DFT results

crystal & system & functional & remark & result \\
\hline
amorphous ternary oxide containing indium and zinc in a mole ratio of 1 to 2 & O atom (bonded to 2 In and 2 Zn at 1.99 to 2.16 Å) (the higher in coupling of 2 such), defect-free, quenched sample 3 & LAK on r²SCAN geometries & such values missed their lab check; a learned potential made the glass & quadrupole coupling C_Q of ¹⁷O 2.23 MHz \\
amorphous ternary oxide containing indium and zinc in a mole ratio of 1 to 3 & O atom (bonded to 5 Zn; to 4 Zn without the defect; 2.71 Å from the defect) at an O vacancy (charge +2; the missing O was bonded to 4 Zn; nearest metals Zn at 1.5 Å, Zn at 1.9 Å, Zn at 2.8 Å, Zn at 2.9 Å and Zn at 3.0 Å) & HSE06 on r²SCAN geometries & such values missed their lab check; a learned potential made the glass; includes a lasting rearrangement of the glass & quadrupole coupling C_Q of ¹⁷O -3.10 MHz \\
amorphous Ga-Zn oxide (Ga:Zn = 2:1) & O atom (bonded to 3 Ga; 2.64 Å from the defect) at an O vacancy (charge +2; the missing O was bonded to 2 Ga and 1 Zn; nearest metals Zn at 1.9 Å, Ga at 2.5 Å, Ga at 2.8 Å, Ga at 2.8 Å and Ga at 3.2 Å) & HSE06 on r²SCAN geometries & such values missed their lab check; a learned potential made the glass & quadrupole coupling C_Q of ¹⁷O 6.86 MHz \\
amorphous In-Ga-Zn oxide (In:Ga:Zn = 2:3:1) & O atom (bonded to 1 In and 2 Ga; 3.26 Å from the defect) at an O vacancy (charge +2; the missing O was bonded to 1 In and 2 Ga; nearest metals Ga at 2.3 Å, Ga at 2.4 Å, In at 2.6 Å, Zn at 2.8 Å and Ga at 3.1 Å) & HSE06 on r²SCAN geometries & such values missed their lab check; a learned potential made the glass; includes a lasting rearrangement of the glass & quadrupole coupling C_Q of ¹⁷O 4.34 MHz \\
amorphous indium gallium zinc oxide with an atomic ratio of In:Ga:Zn = 1:4:1 & O atom (bonded to 3 Ga; 2.78 Å from the defect) at interstitial H (charge +1; as a hydroxyl; nearest metals Ga at 2.3 Å, Ga at 2.4 Å, Ga at 2.7 Å, Ga at 3.0 Å and Ga at 3.0 Å) & HSE06 on r²SCAN geometries & such values missed their lab check; a learned potential made the glass & quadrupole coupling C_Q of ¹⁷O 4.42 MHz \\
amorphous indium gallium zinc oxide with an atomic ratio of In:Ga:Zn = 3:1:1 & O atom (bonded to 2 In and 1 Ga at 1.78 to 2.18 Å), defect-free, quenched sample 5 & r²SCAN with semicore states & such values missed their lab check; a learned potential made the glass & quadrupole coupling C_Q of ¹⁷O 4.52 MHz \\
amorphous In-Ga oxide (In:Ga = 1:5) & O atom (bonded to 3 Ga at 1.85 to 1.91 Å) (the higher in coupling of 2 such), defect-free, quenched sample 5 & LAK on r²SCAN geometries & such values missed their lab check; a learned potential made the glass & quadrupole coupling C_Q of ¹⁷O 5.88 MHz \\
amorphous indium gallium zinc oxide with an atomic ratio of In:Ga:Zn = 3:2:1 & O atom (bonded to 1 In and 2 Ga at 1.86 to 2.24 Å), defect-free, quenched sample 5 & r²SCAN with semicore states & such values missed their lab check; a learned potential made the glass & quadrupole coupling C_Q of ¹⁷O 5.40 MHz \\
amorphous indium gallium zinc oxide with an atomic ratio of In:Ga:Zn = 1:1:2 & O atom (bonded to 2 Ga and 1 Zn; 3.90 Å from the defect) at an O vacancy holding one H (charge -1; as H on metal; the missing O was bonded to 1 In, 1 Ga and 2 Zn; nearest metals In at 1.6 Å, Ga at 1.6 Å, Zn at 2.5 Å, Ga at 2.9 Å and Zn at 2.9 Å) & LAK on r²SCAN geometries & such values missed their lab check; a learned potential made the glass; metals trap two of the electrons, and in HSE06 such forms are almost never as stable as charge +1 & quadrupole coupling C_Q of ¹⁷O 4.93 MHz \\
amorphous indium gallium zinc oxide with an atomic ratio of In:Ga:Zn = 4:1:1 & O atom (bonded to 3 In and 1 Zn; 3.95 Å from the defect) at an O vacancy with one H 4.1 Å away (charge -1; as H on metal; the missing O was bonded to 3 In and 1 Ga; the metals nearest to the vacant site are In at 1.6 Å, In at 1.7 Å, In at 2.5 Å, In at 3.3 Å and In at 3.4 Å) & r2SCAN & such values missed their lab check; a learned potential made the glass; it may ionize in a larger cell; metals trap two of the electrons, and in HSE06 such forms are almost never as stable as charge +1 & quadrupole coupling C_Q of ¹⁷O 3.07 MHz; field-gradient asymmetry η 0.49 \\
amorphous In-Ga-Zn oxide (In:Ga:Zn = 2:1:1) & O atom (bonded to 3 In and 1 Zn; 2.92 Å from the defect) at an O vacancy holding one H (charge -1; as H on metal; the missing O was bonded to 1 In and 2 Ga; nearest metals Ga at 1.9 Å, Ga at 2.0 Å, In at 2.3 Å, In at 3.0 Å and Zn at 3.5 Å) & r2SCAN & such values missed their lab check; a learned potential made the glass; it may ionize in a larger cell; metals trap two of the electrons, and in HSE06 such forms are almost never as stable as charge +1 & quadrupole coupling C_Q of ¹⁷O 1.31 MHz; field-gradient asymmetry η 0.60 \\
amorphous ternary oxide containing indium and zinc in a mole ratio of 2 to 1 & O atom (bonded to 3 In at 2.04 to 2.15 Å), defect-free, quenched sample 6 & r²SCAN with semicore states & such values missed their lab check; a learned potential made the glass & quadrupole coupling C_Q of ¹⁷O 5.99 MHz \\